{"formula": "YNi2Cu10", "sg": "Fmmm", "xc": "r²SCAN", "atomic volume [Å3/atom]": 12.7}
{"formula": "Ca2Al2SnSi6O18(OH)2·2H2O", "sg": "P21/c", "xc": "r²SCAN", "electron effective mass for density of states calculations [m_e]": 0.55, "effective density of states at the conduction band edge at 300 K [cm⁻³]": 1e+19, "spacing of the two lowest CBs [eV]": 0.37, "effective mass of holes [m_e]": 4.4, "valence-band density-of-states effective mass [m_e]": 6.1, "valence band effective density of states N_v at 300 K [cm⁻³]": 3.8e+20}
{"formula": "Ti2Ir5GaB2", "sg": "P4/mbm", "xc": "r²SCAN", "minimum Ir–B interatomic distance [angstrom]": 2.18, "minimum Ir–Ga interatomic distance [angstrom]": 2.58, "minimum Ti–B interatomic distance [angstrom]": 2.58}
{"formula": "CHf2Sn", "sg": "R-3m", "xc": "r²SCAN", "V_zz(Hf) [×10²¹ V/m²]": 7.30, "Hf-site field-gradient asymmetry parameter": 0.00, "Hf quadrupolar coupling magnitude [MHz]": 595, "highest-frequency Hf NQR line [MHz]": 127, "V_zz(Sn) [×10²¹ V/m²]": -29.7, "Sn-site field-gradient asymmetry parameter": 0.00}
{"formula": "HfO6ScV2", "sg": "P1", "xc": "r²SCAN+U shifted to the HSE06 gap", "principal index of refraction at λ = 589 nm with vibration direction 42° from c": 1.96, "index of refraction at 43° to the a-axis for a wavelength of 589 nm": 2.00, "refractive index at 589 nm normal to the ac plane": 2.14}
{"formula": "orthorhombic CrO3Tm", "xc": "r²SCAN+U", "remark": "4f moments left out", "fractional change in magnetic moment per fractional change in volume": 0.25, "bulk modulus of elasticity [GPa]": 214}
{"formula": "KSr2Cr2F11", "sg": "I4/mmm", "xc": "r²SCAN+U", "minimum Cr–F interatomic distance [angstrom]": 1.88, "minimum Sr–F interatomic distance [angstrom]": 2.64, "minimum K–F interatomic distance [angstrom]": 2.94}
{"formula": "MgNi10P3", "sg": "Fm-3m", "xc": "r²SCAN", "E_f [eV atom⁻¹]": -0.41}